First-principles data

crystal & space group & case & method & remark & result & lab value \\
\hline
α-gallium(III) nitride & - & complex formed by substitutional tin on the gallium site and substitutional calcium on the gallium site (SnGa–CaGa), charge +1, spin 1/2, about C1 symmetry, nucleus: Ga with 4 N at 1.92 to 1.95 Å, 1.95 Å from the atom with the most spin & DFT-HSE06 & the isotropic part lacks core polarization & gallium-69 hyperfine parameter along the principal axis of weakest coupling -95.3 MHz; ⁶⁹Ga A-tensor eigenvalue of intermediate magnitude -98.2 MHz; largest-magnitude principal value of the ⁶⁹Ga hyperfine tensor -100 MHz & - \\
clean monoclinic HfO2(001) surface & - & surface O atom (bonded to 2 Hf, and to Si of the adsorbate; level with the adsorbate-free surface's top heavy atom) beside reacted SiH3(NiPr2) (split into C6H16NSi (on Hf and O) and H (on Hf)), coverage 0.95 per nm² & PBEsol ΔSCF on r²SCAN+rVV10 geometries & its lab check passed, but had no case like this; the surface is metastable, as it has a lower form; other products may be lower & O 1s BE (vs. E_vac of the adsorbate-free surface, one-point calibration to experiment) 537.16 eV; O 1s relative binding energy (substrate line set to zero) 0.97 eV & - \\
c-silicon & - & complex formed by a tin substitutional and a selenium substitutional (SnSi–SeSi), in its lowest form at each charge & DFT-HSE06 & - & relaxation volume in charge state +1 with the Fermi level at the valence band maximum 16.2 Å^3; ΔV_rel (q = +1, E_F = E_C) 13.3 Å^3; sensitivity of the defect formation energy to biaxial tensile strain in the (001) plane, charge state +1, electron chemical potential at the VBM -124 meV/%; strain derivative of the defect formation energy for uniaxial stress along [110] (tensile strain positive), charge state +1, E_F at the VBM, minimum over defect orientations -70 meV/%; maximum strain derivative of the defect formation energy over orientations, uniaxial tension along [110], charge state +1, Fermi level at the VBM -47 meV/% & - \\
shorted capacitor of polar (Pca21) Hf0.5Zr0.5O2 (001) on Ti-ended TiN(111) and under Al(111) & - & 8 cation planes thick, ordered alloy, rock-salt TiN and fcc Al strained to fit the film, abrupt single-domain model, polarization counted from cubic fluorite, at the bottom electrode & LDA on r²SCAN+rVV10 geometries & the same calculation in r2SCAN+rVV10 missed its lab check; the top electrode is strained by up to 6.9%; an electrode reconstructed; includes any change in the interface's bonding & ferroelectric modulation of the electron barrier height (polarisation away from minus towards the electrode) 0.55 eV & - \\
reaction SiF* → F* + Si* on Si-terminated tetragonal WSi2(112) precovered with 12.1 O per nm² & - & 1.24 nm² cell & harmonic transition-state theory on optB88-vdW//rev-vdW-DF2 & the same calculation in rev-vdW-DF2 missed its lab check on clean surfaces' barriers; the surface itself rearranges; the layer rearranges into a higher form than its reference, and a lower one may exist; may include a further rebuilding of the surface & base-10 logarithm of the per-site reverse rate constant in s⁻¹ at 300 °C and unit coverages 2.6 & - \\
m-zirconium dioxide & - & substitutional nitrogen on the oxygen site (NO), on the O site with 3 Zr neighbours at a mean 2.09 Å, net spin 0 μB at charge +5 and 1 μB at charge +4 & DFT-HSE06 & it has rearranged away from the named sites; the host also self-traps holes; such energies were too low in their lab check & E_abs for hole photoemission to the valence band from q = +5 (vertical) 2.30 eV & - \\
the reaction SiH2I2* → SiHI2* + H* on Si-terminated C54-TiSi2(111) precovered with 3.9 (Cp) per nm² & - & 1.82 nm² cell & rev-vdW-DF2 & this method missed its lab check on clean surfaces' barriers; an adsorbed state may be short-lived; it may split as it lands; the layer has a lower arrangement that the search missed; the layer rearranges into a higher form than its reference, and a lower one may exist; only an estimate, as no saddle converged & barrier height from the adsorbed reactant to the transition state 1.08 eV & - \\
HfSiO4 (amorphous) & - & reaction Si-O + H2S → Si-SH + H-O of one molecule with one Si-O bond, at one 1.66 Å bond picked as typical, with the attacked Si bonded to 4 O, and the leaving O to 1 Si and 2 Hf at angles of 100° and 101° to the bond & r²SCAN+rVV10 & a learned potential made the glass; leaves out any barrier to the bond's final parting; a higher saddle may lie on the way & ZPE correction to the TS energy (relative to the gas-phase molecule and the empty glass) 0.03 eV & - \\
HfF4(100) & - & ligand transfer F* + Al(CH3)3 → CH3* + AlF(CH3)2, which hands CH3 to a top Hf atom (originally bonded to 6 F; already with 1 CH3 in place of as many F), 1.52 nm² cell & ωB97M-V//r²SCAN+rVV10 & not checked against measurements; the product has a lower form & reaction energy ΔE = E(separated products) − E(separated reactants) 0.75 eV; energy change on desorption of the gaseous product 2.23 eV & - \\
RuCl4 adsorbed on Ru(0001) precovered with 9.8 O per nm² & - & 1.02 nm² cell & rev-vdW-DF2 & - & net QTAIM charge on the adsorbate -0.36 e; adsorption-induced work function shift Δφ 0.12 eV; largest harmonic frequency of the adsorbed species 360 cm^-1 & - \\
a-Ga-Zn-O (cation ratio Ga:Zn = 5:1) & - & O atom (neighbours Ga at 1.84 Å (which has 4 O), Zn at 1.87 Å (4 O), Ga at 1.91 Å (3 O); 2.93 Å from the defect) at an O vacancy holding one H (charge 0; as H on metal; the missing O was bonded to 3 Ga; nearest metals Ga at 2.0 Å, Ga at 2.0 Å, Ga at 2.1 Å, Ga at 3.2 Å and Ga at 3.4 Å) & LAK on r²SCAN geometries & not checked against measurements; a learned potential made the glass; it may ionize in a larger cell; this form is never the stable one in HSE06 & oxygen-17 isotropic hyperfine coupling (HFC) -154 MHz; principal ¹⁷O HFCC (smallest in magnitude) -147 MHz; ¹⁷O hyperfine principal value (intermediate in magnitude) -147 MHz; principal value of A(¹⁷O) with the largest magnitude -168 MHz & - \\
4H-SiC & P63mc & Sc on Si's site next to a vacancy of C, in its lowest form at each charge & DFT-HSE06 & the spin is unsure; not checked against measurements & hydrostatic strain-induced shift in formation energy for charge state q = -1 at ΔV/V = -1.5%, with E_F at the valence band maximum 98 meV; hydrostatic strain-induced shift in formation energy for charge state q = -1 at ΔV/V = +1.5%, with E_F at the valence band maximum -107 meV; E_form(ε_biax = -2%) − E_form(ε_biax = 0), (001) plane, q = -1, E_F = E_V -124 meV; E_form(ε_biax = +2%) − E_form(ε_biax = 0), (001) plane, q = -1, E_F = E_V -177 meV; change in defect formation energy at -1% strain under uniaxial stress along [100] for charge state -1, most favorable orientation, Fermi level at the VBM -167 meV; change in defect formation energy at +1% strain under uniaxial stress along [100] for charge state -1, most favorable orientation, Fermi level at the VBM -91 meV & - \\
2H-MoSe2 (P63/mmc) with Ru on 4.17% of the Mo sites (6.7×10²⁰ cm⁻³) & - & bulk layered crystal, periodic array of neutral dopants, at the undoped r2SCAN+rVV10 lattice, site symmetry mm2, no spin-orbit coupling & TASK on r²SCAN+rVV10 geometries & not checked against measurements; another form is close in energy, and other methods may prefer it; one dopant per cell can't show mixed charge states & number of free charge carriers in the host bands per impurity atom 0.00 & - \\
a-In-Zn-O (cation ratio In:Zn = 1:5) & - & O atom (bonded to 4 Zn; 2.86 Å from the defect) at an O vacancy (charge 0; the missing O was bonded to 2 In and 2 Zn; nearest metals Zn at 1.7 Å, In at 1.9 Å, In at 2.3 Å, Zn at 2.3 Å and Zn at 2.9 Å) & DFT-r2SCAN & not checked against measurements; a learned potential made the glass; it may ionize in a larger cell; with the core hole its sign may differ & O 1s binding energy shift without final-state effects, relative to the O average in the defect-free film 0.16 eV; initial-state oxygen 1s core-electron binding energy minus that of the same atom without the defect 0.28 eV & - \\
polar Pca2₁ phase of HfO2 with 6.25 cat.% Sn & - & (111) film at -2% biaxial strain, one quasi-random Hf30Sn2O64 cell, uniform polarization reversal with oxygen crossing the cation planes, through Pbcm & DFT-PBEsol & not checked against measurements & activation barrier for ferroelectric switching 146.2 meV per formula unit; energy of the switched state relative to the initial state, with the dopant sites unchanged -3.3 meV per formula unit; ferroelectric polarization P_s along c, half of the total reversal 2P_s 67.2 μC/cm² & - \\
Si vacancy with added H near the interface of nitrided SiO2 on 4H-SiC(11-20) & - & 2.2 Å into the 4H-SiC from interface 1 & DFT-HSE06 & one site in one model & total spin magnetic moment (q = -2) 1 Bohr magnetons; shortest bond distance from the H atom, to a neighbouring C, charge state -2 1.098 Å; Q(H) from IAO analysis, charge state -2 0.24 e; Hirshfeld spin on the main spin-bearing atom, C, q = -2 0.55 Bohr magnetons & - \\
α-cristobalite SiO2(101) slab bearing 4.9 single silanols (≡Si-OH) per square nanometer of surface & - & band of the O-H stretch of weakly hydrogen-bonded OH bonded to Si (the higher in wavenumber of 2 such; 2 modes per cell) at the reacting site before the step O-H* + SiMe3(NC4H8) → O-SiMe2(NC4H8)* + CH4, 1.6 nm² cell & rev-vdW-DF2 & - & d_avg of the bonds involved in the stretching mode 0.976 Å & - \\
O vacancy with added NH near the interface of HfO2/SiO2 on Si(001) (model 2) & - & 0.0 Å into the Si from interface 1, the upper (001) face of Si against SiO2 & DFT-HSE06 & one site in one model; the passivant doesn't stay bonded at the defect & total spin magnetic moment (q = -2) 0.00 Bohr magnetons & - \\
bare CoSi2(111), ending in a Si-Co-Si trilayer & - & intact adsorbed Co2(CO)8, coverage 0.91 per nm² & r²SCAN on r²SCAN+rVV10 geometries & at best metastable, as a reacted form is lower & adsorbate-modified work function 4.86 eV & - \\
reaction of Si(NHSiH3)(NH2)2-NHSiH3 (Si3N4 cluster model) with two HF in water to break the Si–N bond & - & 3 further explicit waters, etchant at 1 mol/L, its parts already together, associative path & ωB97M-V/C-PCM//B3LYP-D4 & this method missed its lab check & relative Gibbs energy of intermediate 3 (adduct, 25 °C, separated reactants = 0) -85.4 kJ/mol; TS4 Gibbs energy ΔG referenced to the separate reactants at 25 °C (transfer of hydrogen) -47.3 kJ/mol; free energy of the adduct INT4 relative to the isolated reactants at 25 °C -42.1 kJ/mol; TS5 Gibbs free energy w.r.t. reactants at infinite separation (H transfer, 25 °C) -46.3 kJ/mol; ΔG of the fifth intermediate (adduct) vs. separated reactants at 25 °C -51.2 kJ/mol; Gibbs free energy of TS6 (Si-N bond cleavage) relative to the separated reactants at 25 °C -42.0 kJ/mol & - \\
amorphous In-Ga-Zn-O (In:Ga:Zn = 5:1:6) & - & O atom (bonded to 2 In and 2 Zn at 1.93 to 2.27 Å), defect-free, quenched sample 7 & LAK on r²SCAN geometries & such values missed their lab check; a learned potential made the glass & ¹⁷O NMR quadrupolar coupling parameter C_Q 2.10 MHz & - \\
oxidative addition reaction RhH(CO)3 + H2S → RhH2(SH)(CO)3 in the gas phase & - & - & transition-state theory with Eckart tunneling on PW6B95-D3(BJ)//ωB97X-D3(BJ) & the same calculation in ωB97M-V missed its lab check on rates; may be far slower at low pressure & log10(k_∞/cm³ molecule⁻¹ s⁻¹) at 100 °C -20.0; log10(k_∞/cm³ molecule⁻¹ s⁻¹) at 200 °C -18.6; log10(k_∞/cm³ molecule⁻¹ s⁻¹) at 300 °C -17.7; log10(k_∞/cm³ molecule⁻¹ s⁻¹) at 400 °C -17.0 & - \\
diamond-cubic Ge & Fd-3m & Al on Ge's site next to interstitial F, at the measured lattice, charge 0, C1 but nearly Cs symmetry, atom: the defect's Al, with 1 F and 3 Ge as neighbours & DFT-r2SCAN & the cell may be too small & maximum eigenvalue of the atom's 3×3 on-site Hessian block (all other atoms frozen) 18.2 eV/Å²; on-site force constant along the intermediate principal axis (all other atoms fixed) 12.9 eV/Å²; minimum principal value of the onsite force-constant tensor Φ_ii (all other atoms clamped) 12.2 eV/Å² & - \\
C interstitial near the Al2O3/4H-SiC(0001) interface & - & 2.8 Å into the amorphous Al2O3 from interface 1, the Si face, (0001), of 4H-SiC against Al2O3, bonded to 1 Al + 2 O at charge +2, bonded to 2 Al + 1 H + 1 O at charge -2 & DFT-HSE06 & one site in one model; its rebonding leaves an atom further out short of a bond; the defect moves or rebonds away from this site; its depth differs with its charge; this method missed its lab check & Hubbard U of the defect level, U_eff, with q = +1 as the middle charge state -0.15 eV & - \\
Co & P63/mmc & (0001) surface, unreconstructed & RPBE on rescaled PBEsol geometries & not checked against measurements & specific surface energy 1.86 J m-2 & Co (phase not stated): mean surface energy = 2.282 J/m² (high temperature, printed temperature unit doubtful) \\
OH-terminated amorphous InGaZnO4 (6.9 OH nm⁻²) & - & band of the O-H stretch of weakly hydrogen-bonded OH bonded to Ga (one mode per cell) at the reacting site after the step O-HfCl3* + H2O → O-HfCl2(OH)* + HCl (earlier: HfCl4 binds at O-H and loses Cl as HCl), 1.2 nm² cell & DFT-PBEsol & such values missed their lab check in r2SCAN+rVV10; one small patch, and a learned potential made the glass; other bonds also changed, which the equation doesn't show; the product may have lower forms & harmonic wavenumber 3529 cm^-1 & - \\
an In vacancy near the interface of Al2O3 on In0.5Ga0.5As(110) & - & 7.0 Å into the In0.5Ga0.5As from interface 2, the lower (110) face of In0.5Ga0.5As against Al2O3, at a site bonded to 4 As & DFT-r2SCAN & one site in one model; a metastable level in HSE06; the same calculation in HSE06 missed its lab check & 0/-1 CTL relative to the In0.5Ga0.5As VBM 0.05 eV; -1/-2 CTL relative to the In0.5Ga0.5As VBM 0.11 eV & - \\
second transition state in the aqueous cleavage of the Ge-Si bond of Ge(OH)2-Si on an edge of a ten-atom cage cut from silicon and capped with H, as on a (100) face, with Si elsewhere (a cluster model of SiGe) by water & - & 3 further explicit waters, in pure water, direct path with no adduct; at this point: H transfer & ωB97M-V/SMD//B3LYP-D4 & - & intrinsic atomic orbital (IAO) charge on the Ge center 1.35 e; q_IAO(leaving Si) -0.28 e & - \\
hexagonal lanthana & - & substitutional antimony on the lanthanum site (SbLa), net spin 1 μB at charge +1 and 0 μB at charge 0 & DFT-r2SCAN & one charge is never the lowest (negative U); such energies were too low in their lab check & vertical optical emission energy, conduction band to defect, charge +1 before capture 1.96 eV; E_opt (vertical), electron photoionization to the conduction band from charge 0 4.00 eV & - \\
Al(CH3)F on the (100) surface of rhodium & - & - & RPBE//rev-vdW-DF2 & the same calculation in rev-vdW-DF2 missed its lab check & ΔE_f [Al(s), CH4(g), HF(g), H2(g) reference] -1.70 eV & - \\
H2O* + I* → HI* + OH* reaction on η2-phase CuAl(001) (Al/Cu-terminated, b < c < a) & - & - & harmonic transition-state theory on rev-vdW-DF2 & this method missed its lab check on barriers & base-10 logarithm of the per-site reverse rate constant in s⁻¹ at 300 °C and unit coverages 11.8 & - \\
gas-phase ligand exchange Rh(hfac)(CO)2 + SiH2Cl2 → RhCl(CO)2 + SiH2ClOC(CF3)(CHC(CF3)(O)) & - & hfac: hexafluoroacetylacetonate & ωB97X-D3(BJ) & - & entropy change from separated reactants to the transition state on the singlet potential energy surface at 298 K and 1 bar -178.9 J/(mol K); zero-point energy of the singlet transition state relative to the separated reactants 2.3 kJ/mol & - \\